First-principles data

At the r2SCAN level, S on C's site next to S on C's site in C (Fd-3m) (in its lowest form at each charge) shows a relaxation volume in charge state +1 with the Fermi level at the valence band maximum of 15.8 Å^3, a relaxation volume in charge state +1 with the Fermi level at the conduction band minimum of 16.6 Å^3, a lower bound over defect orientations of the formation energy change per unit tensile biaxial strain in the (001) plane, charge +1, Fermi level at VBM of -963 meV/%, a (dE_f/dε_∥)_max over orientations, (001) biaxial strain, tension positive, q = +1, E_F = E_VBM of -710 meV/%, a dE_f/dε for uniaxial stress ∥ [110] (ε > 0 in tension, q = +1, E_F = E_VBM, min. over orientations) of -668 meV/% and an upper limit over orientations of the formation energy vs. tensile strain slope, uniaxial stress along [110], charge +1, Fermi energy at the valence band edge of -283 meV/%. At the HSE06 level, a complex of a titanium-on-aluminum substitution and an oxygen-on-nitrogen substitution (Ti(Al)–O(N)) in aluminium nitride (ground-state structure at each charge state q) (remark: not checked against measurements) shows a relaxation volume in charge state +1 with the Fermi level at the valence band maximum of 3.5 Å^3, a relaxation volume in charge state +1 with the Fermi level at the conduction band minimum of 10.5 Å^3, a sensitivity of the defect formation energy to biaxial tensile strain in the (001) plane, charge state +1, electron chemical potential at the VBM of -39 meV/%, a dE_f/dε for uniaxial stress ∥ [100] (ε > 0 in tension, q = +1, E_F = E_VBM, min. over orientations) of -18 meV/% and an upper limit over orientations of the formation energy vs. tensile strain slope, uniaxial stress along [100], charge +1, Fermi energy at the valence band edge of -6 meV/%. At the r2SCAN level, Al on Si's site next to Mg on Si's site in 4H-SiC (P63mc) (in its lowest form at each charge) (remark: the spin is unsure; not checked against measurements) shows a V_rel (q = 0) of 10.9 Å^3, a rate of change of formation energy with (001) in-plane biaxial tensile strain at charge 0 of -289 meV/%, a minimum ∂E_form/∂ε over orientations, uniaxial tension along [100] with lateral relaxation, charge state 0 of -118 meV/% and a dE_f/dε for uniaxial stress ∥ [100] (ε > 0 in tension, q = 0, max. over orientations) of -110 meV/%. At the HSE06 level, a complex of interstitial hydrogen and a lanthanum-on-hafnium substitution (H(i)–La(Hf)) in hafnon (hafnium(IV) silicate) (ground-state structure at each charge state q) (remark: not checked against measurements) shows a V_rel (q = 0) of 19.3 Å^3, a rate of change of formation energy with (001) in-plane biaxial tensile strain at charge 0 of -408 meV/%, a minimum ∂E_form/∂ε over orientations, uniaxial tension along [100] with lateral relaxation, charge state 0 of -230 meV/% and a dE_f/dε for uniaxial stress ∥ [100] (ε > 0 in tension, q = 0, max. over orientations) of -158 meV/%. At the r2SCAN level, Hf on Y's site next to interstitial H in cubic Y2O3 (Ia-3) (in its lowest form at each charge) (remark: not checked against measurements) shows a V_rel (q = 0) of -5.2 Å^3, a minimum dE_f/dε over defect orientations for biaxial tensile strain in the (001) plane, charge state 0 of 39 meV/%, a max. slope of formation energy vs. (001) biaxial tensile strain across orientational variants of the defect, charge 0 of 55 meV/%, a minimum ∂E_form/∂ε over orientations, uniaxial tension along [110] with lateral relaxation, charge state 0 of -1 meV/% and a dE_f/dε for uniaxial stress ∥ [110] (ε > 0 in tension, q = 0, max. over orientations) of 41 meV/%. According to r2SCAN, Cd on Ga's site next to O on N's site in wurtzite GaN (P63mc) (in its lowest form at each charge) (remark: not checked against measurements) has a V_rel (q = 0) of 8.1 Å^3, a rate of change of formation energy with (001) in-plane biaxial tensile strain at charge 0 of -156 meV/%, a minimum ∂E_form/∂ε over orientations, uniaxial tension along [100] with lateral relaxation, charge state 0 of -53 meV/% and a dE_f/dε for uniaxial stress ∥ [100] (ε > 0 in tension, q = 0, max. over orientations) of -52 meV/%. At the r2SCAN level, a complex of a nitrogen-on-oxygen substitution and a gallium-on-zirconium substitution (N(O)–Ga(Zr)) in m-zirconium(IV) oxide (ground-state structure at each charge state q) (remark: not checked against measurements) shows a relaxation volume in charge state +3 with the Fermi level at the valence band maximum of 4.4 Å^3 and a relaxation volume in charge state +3 with the Fermi level at the conduction band minimum of 4.8 Å^3. At the r2SCAN level, interstitial Pt in zinc-blende GaAs (F-43m) (in its lowest form at each charge) shows a relaxation volume in charge state +1 with the Fermi level at the valence band maximum of 21.0 Å^3, a relaxation volume in charge state +1 with the Fermi level at the conduction band minimum of 38.7 Å^3, a lower bound over defect orientations of the formation energy change per unit tensile biaxial strain in the (001) plane, charge +1, Fermi level at VBM of -136 meV/%, a (dE_f/dε_∥)_max over orientations, (001) biaxial strain, tension positive, q = +1, E_F = E_VBM of -80 meV/%, a dE_f/dε for uniaxial stress ∥ [110] (ε > 0 in tension, q = +1, E_F = E_VBM, min. over orientations) of -80 meV/% and an upper limit over orientations of the formation energy vs. tensile strain slope, uniaxial stress along [110], charge +1, Fermi energy at the valence band edge of -30 meV/%. At the r2SCAN level, a tungsten-on-indium substitution (W(In)) in indium monophosphide (ground-state structure at each charge state q) shows a V_rel (q = 0) of -9.9 Å^3, a rate of change of formation energy with (001) in-plane biaxial tensile strain at charge 0 of 38 meV/% and a ∂E_form/∂ε for [110] uniaxial loading with free lateral relaxation, tensile strain positive, charge 0 of 19 meV/%. According to r2SCAN, interstitial chlorine (Cl(i)) in theta-aluminum(III) oxide (#12) (lowest-energy state along the hop path) (remark: a rival form or path lies close; not checked against measurements) has a relaxation volume in charge state +1 with the Fermi level at the valence band maximum of 17.1 Å^3 and a relaxation volume in charge state +1 with the Fermi level at the conduction band minimum of 24.3 Å^3. According to HSE06, interstitial Ca in wurtzite BeO (P63mc) (in the lowest form on its migration path) (remark: depends on the cell's size; not checked against measurements) has a relaxation volume in charge state +2 with the Fermi level at the valence band maximum of 23.4 Å^3 and a relaxation volume in charge state +2 with the Fermi level at the conduction band minimum of 39.4 Å^3. According to HSEsol, a complex of a zinc-on-tin substitution and a tantalum-on-tin substitution (Zn(Sn)–Ta(Sn)) in tetragonal rutile tin(IV) oxide (ground-state structure at each charge state q) (remark: not checked against measurements) has a relaxation volume in charge state +1 with the Fermi level at the valence band maximum of 0.5 Å^3 and a relaxation volume in charge state +1 with the Fermi level at the conduction band minimum of 9.0 Å^3. According to r2SCAN, B bound to the N vacancy in zirconium(III) nitride (#225) (B at a site neighboring 6 Zr) (remark: rough, from a coarse k-mesh) has a trace of the relaxation volume tensor of 4.9 Å^3. At the r2SCAN level, interstitial nitrogen (N(i)) in ruthenia (#136) (ground-state configuration, N kicks out O and occupies its site, 1 O neighbours, host O off lattice sites) (remark: run without spin, though r2SCAN would give the crystal moments; rough, from a coarse k-mesh) shows a trace of the relaxation volume tensor of 5.6 Å^3. At the DD-r2SCAN level, Cu on Zn's site next to Sn on Zn's site in wurtzite ZnO (P63mc) (in its lowest form at each charge) (remark: not checked against measurements) shows a relaxation volume in charge state +1 with the Fermi level at the valence band maximum of 10.9 Å^3, a relaxation volume in charge state +1 with the Fermi level at the conduction band minimum of 13.4 Å^3, a sensitivity of the defect formation energy to biaxial tensile strain in the (001) plane, charge state +1, electron chemical potential at the VBM of -227 meV/%, a dE_f/dε for uniaxial stress ∥ [100] (ε > 0 in tension, q = +1, E_F = E_VBM, min. over orientations) of -77 meV/% and an upper limit over orientations of the formation energy vs. tensile strain slope, uniaxial stress along [100], charge +1, Fermi energy at the valence band edge of -55 meV/%. At the HSE06 level, a palladium-on-gallium substitution (Pd(Ga)) in gallium monophosphide (ground-state structure at each charge state q) (remark: not checked against measurements) shows a relaxation volume in charge state -2 with the Fermi level at the valence band maximum of -0.5 Å^3, a relaxation volume in charge state -2 with the Fermi level at the conduction band minimum of 5.9 Å^3, a sensitivity of the defect formation energy to biaxial tensile strain in the (001) plane, charge state -2, electron chemical potential at the VBM of 3 meV/%, a dE_f/dε for uniaxial stress ∥ [110] (ε > 0 in tension, q = -2, E_F = E_VBM, min. over orientations) of -23 meV/% and an upper limit over orientations of the formation energy vs. tensile strain slope, uniaxial stress along [110], charge -2, Fermi energy at the valence band edge of 26 meV/%. According to DD-r2SCAN, a complex of a hafnium-on-lanthanum substitution and a fluorine-on-oxygen substitution (Hf(La)–F(O)) in A-type lanthanum sesquioxide (ground-state structure at each charge state q) (remark: not checked against measurements) has a relaxation volume in charge state +1 with the Fermi level at the valence band maximum of -2.7 Å^3 and a relaxation volume in charge state +1 with the Fermi level at the conduction band minimum of -2.3 Å^3. At the HSE06 level, Y on Ga's site in CuAu-I ordered InGaAs2 (P-4m2) (an ordered alloy, in its lowest form at each charge) (remark: not checked against measurements) shows a V_rel (q = 0) of 21.1 Å^3, a rate of change of formation energy with (001) in-plane biaxial tensile strain at charge 0 of -118 meV/% and a ∂E_f/∂ε under uniaxial stress along [100] (tetragonal cell, tensile ε positive), q = 0 of -58 meV/%. According to DD-r2SCAN, a complex of a titanium-on-hafnium substitution and a sulfur-on-oxygen substitution (Ti(Hf)–S(O)) in monoclinic hafnium(IV) oxide (#14) (ground-state structure at each charge state q) (remark: not checked against measurements) has a relaxation volume in charge state -1 with the Fermi level at the valence band maximum of 7.0 Å^3 and a relaxation volume in charge state -1 with the Fermi level at the conduction band minimum of 5.8 Å^3. According to r2SCAN, interstitial Sb in ZrSiO4 (I41/amd) (in the lowest form on its migration path) (remark: not checked against measurements) has a relaxation volume in charge state +3 with the Fermi level at the valence band maximum of 24.6 Å^3 and a relaxation volume in charge state +3 with the Fermi level at the conduction band minimum of 37.8 Å^3. At the PBEsol level, La on B's site next to a vacancy of B in BN (F-43m) (in the lowest form on its migration path) (remark: not checked against measurements) shows a relaxation volume in charge state -3 with the Fermi level at the valence band maximum of 24.2 Å^3 and a relaxation volume in charge state -3 with the Fermi level at the conduction band minimum of 22.9 Å^3. According to r2SCAN, He migration by the interstitial mechanism in Ta2N (P-31m) (at the highest saddle for diffusion within the (001) plane, He next to 3 Ta and 1 N) (remark: rough, from a coarse k-mesh) has a trace of the relaxation volume tensor of 4.5 Å^3. At the HSE06 level, a tin-on-boron substitution (Sn(B)) in cubic boron monoarsenide (#216) (ground-state structure at each charge state q) (remark: not checked against measurements) shows a V_rel (q = 0) of 23.5 Å^3, a rate of change of formation energy with (001) in-plane biaxial tensile strain at charge 0 of -325 meV/% and a ∂E_form/∂ε for [110] uniaxial loading with free lateral relaxation, tensile strain positive, charge 0 of -159 meV/%. According to r2SCAN, a complex of a magnesium-on-silicon substitution and a magnesium-on-silicon substitution (Mg(Si)–Mg(Si)) in β-trisilicon tetranitride (#176) (ground-state structure at each charge state q) (remark: the pair may not be bound; not checked against measurements) has a relaxation volume in charge state -3 with the Fermi level at the valence band maximum of 20.3 Å^3 and a relaxation volume in charge state -3 with the Fermi level at the conduction band minimum of 13.3 Å^3. At the r2SCAN (VASP) level, Cu replacing Au at the coherent twin interface with (111) twin plane in gold (#225) shows a relaxation volume Ω_rel in the bulk-like region distant from the fault of -5.0 Å^3. At the HSE06 level, a scandium-on-zinc substitution (Sc(Zn)) in zincblende zinc monosulfide (ground-state structure at each charge state q) (remark: not checked against measurements) shows a V_rel (q = 0) of 11.9 Å^3, a minimum dE_f/dε over defect orientations for biaxial tensile strain in the (001) plane, charge state 0 of -54 meV/%, a max. slope of formation energy vs. (001) biaxial tensile strain across orientational variants of the defect, charge 0 of -29 meV/%, a minimum ∂E_form/∂ε over orientations, uniaxial tension along [110] with lateral relaxation, charge state 0 of -28 meV/% and a dE_f/dε for uniaxial stress ∥ [110] (ε > 0 in tension, q = 0, max. over orientations) of -15 meV/%. At the HSE06 level, F on O's site next to F on O's site in cubic Sc2O3 (Ia-3) (in its lowest form at each charge) (remark: the pair may not be bound; not checked against measurements) shows a relaxation volume in charge state +2 with the Fermi level at the valence band maximum of 3.3 Å^3, a relaxation volume in charge state +2 with the Fermi level at the conduction band minimum of 5.9 Å^3, a lower bound over defect orientations of the formation energy change per unit tensile biaxial strain in the (001) plane, charge +2, Fermi level at VBM of -51 meV/%, a (dE_f/dε_∥)_max over orientations, (001) biaxial strain, tension positive, q = +2, E_F = E_VBM of -34 meV/%, a dE_f/dε for uniaxial stress ∥ [110] (ε > 0 in tension, q = +2, E_F = E_VBM, min. over orientations) of -28 meV/% and an upper limit over orientations of the formation energy vs. tensile strain slope, uniaxial stress along [110], charge +2, Fermi energy at the valence band edge of -4 meV/%. According to HSE06, a complex of a silicon-on-aluminum substitution and an oxygen-on-arsenic substitution (Si(Al)–O(As)) in aluminium arsenide (ground-state structure at each charge state q) (remark: not checked against measurements) has a V_rel (q = 0) of -27.2 Å^3, a rate of change of formation energy with (001) in-plane biaxial tensile strain at charge 0 of 135 meV/%, a minimum ∂E_form/∂ε over orientations, uniaxial tension along [110] with lateral relaxation, charge state 0 of 2 meV/% and a dE_f/dε for uniaxial stress ∥ [110] (ε > 0 in tension, q = 0, max. over orientations) of 130 meV/%. According to HSEsol, a complex of a lithium-on-gallium substitution and a hafnium-on-gallium substitution (Li(Ga)–Hf(Ga)) in beta-gallium sesquioxide (ground-state structure at each charge state q) (remark: not checked against measurements) has a relaxation volume in charge state +1 with the Fermi level at the valence band maximum of 10.0 Å^3 and a relaxation volume in charge state +1 with the Fermi level at the conduction band minimum of 17.1 Å^3. According to r2SCAN, interstitial N next to a vacancy of Ru in Ru (P63/mmc) has a relaxation volume V_rel calculated with a supercell of 216 lattice sites of 2.2 Å^3, a shortest defect–Ru distance of 1.97 Å, a N defect to vacant-site-center distance of 1.76 Å and a QTAIM charge of the N defect atom of -1.04 e. At the r2SCAN level, a complex of a nitrogen antisite on the oxygen site and a carbon-on-nitrogen substitution (N(O)–C(N)) in sinoite (disilicon dinitride oxide) (ground-state structure at each charge state q) (remark: not checked against measurements) shows a relaxation volume in charge state -1 with the Fermi level at the valence band maximum of 9.9 Å^3 and a relaxation volume in charge state -1 with the Fermi level at the conduction band minimum of -0.7 Å^3. At the DD-r2SCAN level, a complex of interstitial hydrogen and a vacancy on the antimony sublattice (H(i)–V(Sb)) in gallium(III) antimonide (ground-state structure at each charge state q) (remark: not checked against measurements) shows a V_rel (q = 0) of -16.7 Å^3, a minimum dE_f/dε over defect orientations for biaxial tensile strain in the (001) plane, charge state 0 of 18 meV/%, a max. slope of formation energy vs. (001) biaxial tensile strain across orientational variants of the defect, charge 0 of 162 meV/%, a minimum ∂E_form/∂ε over orientations, uniaxial tension along [110] with lateral relaxation, charge state 0 of -8 meV/% and a dE_f/dε for uniaxial stress ∥ [110] (ε > 0 in tension, q = 0, max. over orientations) of 145 meV/%.